First-principles data

HSE run on NiIn2GeO6 (R3), Ga-for-Ge substitution (Ga_Ge), 1 out of 4 finished: calculated widest gap near the Fermi level = 2.376 eV, calculated gap between filled and empty levels = 0.000 eV, net spin moment of the cell = 7 μB, largest spin moment on one atom = 1.744 μB
HSE run on Cs2K2ZnSb2 (R-3m), neutral Zn vacancy, 28-atom cell, from the pure elements (remark: doubtful: it includes the strain energy of another functional's geometry) finished: defect formation energy = 1.3 eV
PET-OMat-S (machine-learned potential) run on HfZrTi2N4 (hafnium zirconium titanium nitride) (R-3m) finished: volume = 11 Å³/atom
LDA run on Ta10CoIr intermetallic (C2/m) finished: density of states within about 0.4 eV of the Fermi level = 0.789 states/eV per atom, spin polarisation near the Fermi level = 1.05 %, largest spin moment on one atom = 0.359 μB
GGA-PBEsol run on Mg4Pt2GaSi (P-6m2), (11-20) surface, 4.3 Å film finished: surface energy = 1.2 J/m2
r2SCAN+SOC run on MgTaPt2 intermetallic (P4/mmm), (110) facet, 10.1 Å thin film (remark: doubtful: it includes the strain energy of another functional's geometry) finished: surface energy = 2.1 J/m2
AM05 run on PtPdSi (platinum palladium silicide) (Pnma), Au-for-Pd substitution (Au_Pd), 1 out of 8 finished: density of states within about 0.4 eV of the Fermi level = 0.188 states/eV per atom
GW (G₀W₀@PBEsol) run on HfGeO4 (I41/a), Ti substituting for Hf, 1 in 4 finished: calculated widest gap near the Fermi level = 4.668 eV, calculated gap between filled and empty levels = 4.668 eV
revPBE0 run on ScCu4In3O8 (P2/m), neutral Sc-on-Cu antisite (site 2 of 2), 32-atom cell finished: calculated widest gap near the Fermi level = 1.815 eV, calculated gap between filled and empty levels = 0.998 eV
MACE-MPA-0 (machine-learned potential) run on Ca2LaYGa4SiGe3 (Cm) finished: transverse speed of sound in a polycrystal = 2.745 km/s, elastic Debye temperature = 319.9 K
GGA-PBEsol run on Pt5Cu7 (P3m1), Li substituting for Cu (site 6 of 7), 4.76% Li finished: density of states within about 0.4 eV of the Fermi level = 0.517 states/eV per atom
GGA-PBEsol run on Fe3ZnAl4 intermetallic (P4/mmm), Hg-for-Zn substitution (Hg_Zn), 1 out of 4 finished: density of states within about 0.4 eV of the Fermi level = 0.796 states/eV per atom, net spin moment of the cell = 0.000 μB, largest spin moment on one atom = 0.000 μB
r²SCAN run on NaTi5Se8 (sodium titanium selenide) (C2/m), neutral Se-site vacancy (V_Se) (site 4 of 4), simulation box of 28 atoms finished: density of states within about 0.4 eV of the Fermi level = 0.703 states/eV per atom
TM run on La3AuS6 (lanthanum gold sulfide) (P-1), Y-for-La substitution (Y_La) (7-fold site), 1 out of 9 (remark: doubtful: it includes the strain energy of another functional's geometry) finished: substitution energy = 0.2 eV
GGA-PBEsol run on Sr2GdO4 (strontium gadolinium oxide) (Pbam), (100) facet, 15.3 Å thin film finished: surface energy = 1.2 J/m2
PET-OMat-S (machine-learned potential) run on beta-RbCuC2, (110) facet, 12.6 Å thin film finished: surface energy = 0.1 J/m2